First-principles data

Within r²SCAN on HSE06 geometries, a Li<sub>Mg</sub>-V<sub>Mg</sub> pair in MgO (space group Fm-3m) (charge -1, spin 1, about C2v symmetry, nucleus: Mg with 6 O at 2.03 to 2.15 Å, 2.1 Å from the atom with the most spin, mean of 2 alike) (remark: the isotropic part lacks core polarization) is found to have an isotropic part of the ²⁵Mg hyperfine tensor of 1.20 MHz and a ²⁵Mg axial hyperfine parameter b (A∥ = a + 2b) of -0.10 MHz.
An O atom (neighbours Zn at 1.97 Å (which has 4 O), In at 2.23 Å (5 O), In at 2.27 Å (5 O), In at 2.33 Å (6 O); 2.8 Å from the defect) at interstitial H (charge -1; as H on metal; nearest metals In at 1.7 Å, In at 1.8 Å, In at 2.7 Å, Zn at 3.4 Å and Zn at 3.6 Å) in amorphous oxide of In and Zn in the atomic ratio 5:1 was studied in LAK on r²SCAN geometries (remark: such values missed their lab check; a learned potential made the glass; usually not the lowest form at this charge; the sign means little, as η is near 1), where its ¹⁷O quadrupolar coupling constant C_Q equals 1.46 MHz and its η<sub>Q</sub> equals 0.94.
Within PBE0-D3(BJ)/SMD//B3LYP-D4, the aqueous cleavage of the Si-Si bond of Si(SiH3)2(OH)-SiH3 (a cluster model of silicon) by OH⁻ (2 further explicit waters, etchant at 1 mol/L, associative path) (remark: this method missed its lab check; the change with temperature is unreliable) is found to have a decadic logarithm of the Eyring–Polanyi rate per bond in s⁻¹ at 80 °C with etchant at 1 mol dm⁻³ of 3.4.
An F atom (bonded to Mo; one of 3 alike) of intact adsorbed MoF6 on bare (0001)-oriented slab of hexagonal La<sub>2</sub>O<sub>3</sub> (coverage 0.83 per nm²) was studied in r²SCAN on r²SCAN+rVV10 geometries (remark: partly dissociated, with a bond stretched by over 18%; at best metastable, as a reacted form is lower; a bond of the surface opens; a little less sure, as it converged slowly), where its final-state partial charge on F from Bader analysis, including the charge of the core hole equals 0.06 e and its adsorbate's uptake of Bader electrons in response to core ionisation (overstates the charge transfer) equals 0.33.
An O atom (bonded to 3 Zr at 2.07 to 2.38 Å and 1 Hf at 2.15 Å; 2.4 Å from the defect's centre; 2.7 Å into the amorphous Hf0.5Zr0.5O2 from the SiO2/Hf0.5Zr0.5O2 interface nearest the channel's lower face) at an O vacancy (charge 0; 0.9 Å into the amorphous Hf0.5Zr0.5O2 from the SiO2/Hf0.5Zr0.5O2 interface nearest the channel's lower face) in a stack of Hf0.5Zr0.5O2/SiO2 on Si(001) was studied in HSE06 ΔSCF (remark: atoms' shifts narrowly missed their lab check; one small model of the interface; includes this model's interface dipole), where its O 1s core-level shift relative to the mean binding energy inside the defect-free amorphous SiO<sub>2</sub> on the channel's upper face equals -0.98 eV.
RuAl (CsCl prototype) with Ru replaced by Al at the Σ5 [001](310) STGB (1.18 solute atoms per nm²) was studied in PBEsol (remark: not checked against measurements), where its segregation energy at the most favourable site relative to the corresponding bulk RuAl site, negative if bound equals -1.07 eV.
Within HSE06 on r²SCAN+rVV10 geometries, Al<sub>0.67</sub>Sc<sub>0.33</sub>N (wurtzite), Y content 16.7% of cation sites ((0001) film at -3% biaxial strain, one quasi-random Al24Sc16Y8N48 cell, lowest unconstrained path found for polarization reversal in 48 formula units) is found to have a calculated energy gap (at the transition state) of 3.87 eV.
Within DD-PBE0 on HSE06 geometries, the Zr<sub>Ga</sub> defect in zinc blende GaAs (charge 0, spin 1/2, about D2 symmetry, nucleus: Ga with 4 As at 2.45 Å, 8.03 Å from the atom with the most spin, mean of 4 alike) is found to have a net spin within the atom's Voronoi cell of 0.001 electrons.
gaseous HfCp2Cl2 (name: dichlorobis(cyclopentadienyl)hafnium) was studied in binary-encounter-Bethe (BEB) theory on G0W0 levels//ωB97X-D3(BJ) (remark: not checked against measurements), where its total ionization cross section at an incident electron energy of 10 eV equals 0.462 Å², its total ionization cross section at an incident electron energy of 12 eV equals 2.29 Å², its total ionization cross section at an incident electron energy of 15 eV equals 6.71 Å², its total ionization cross section at an incident electron energy of 20 eV equals 14.6 Å², its total ionization cross section at an incident electron energy of 30 eV equals 25.5 Å² and its total ionization cross section at an incident electron energy of 50 eV equals 33.9 Å².
the oxidation of the Ge–Ge bond in the germanium cluster model GeH(GeH<sub>3</sub>)<sub>2</sub>–GeH<sub>3</sub> by peracetic acid in aqueous solution (3 further explicit waters, etchant at 1 mol/L, one-step oxidation) was studied in LC-ωPBE-D3(BJ)/SMD//B3LYP-D4 (remark: this method missed its lab check; B3LYP-D4 and ωB97M-V disagree, so the saddle may be misplaced; ωB97M-V's barriers for Ge and SiGe are far above those from measured etch rates), where its decadic logarithm of the Eyring–Polanyi rate per bond in s⁻¹ at 25 °C with etchant at 1 mol dm⁻³ equals -17.6.
Within r²SCAN+rVV10, WF<sub>6</sub> on an a-Ta<sub>2</sub>O<sub>5</sub> surface with an OH density of 4.7 nm⁻² (coverage 0.79 per nm², intact) (remark: one small patch, and a learned potential made the glass; the surface is metastable, as it has a lower form) is found to have a slab deformation energy of 0.75 eV, an energy cost of distorting the adsorbate from its free geometry to its adsorbed geometry of 1.56 eV, an adsorbate-surface interaction energy E<sub>int</sub> at the adsorbed geometry of -3.50 eV and a nonlocal dispersion component of E<sub>ads</sub> of -0.37 eV.
gaseous FeOF2 (name: difluorooxoiron) was studied in binary-encounter-Bethe (BEB) theory on G0W0 levels//ωB97X-D3(BJ) (remark: not checked against measurements), where its total ionization cross section at an incident electron energy of 200 eV equals 6.63 Å², its total ionization cross section at an incident electron energy of 500 eV equals 4.52 Å² and its total ionization cross section at an incident electron energy of 1000 eV equals 2.93 Å².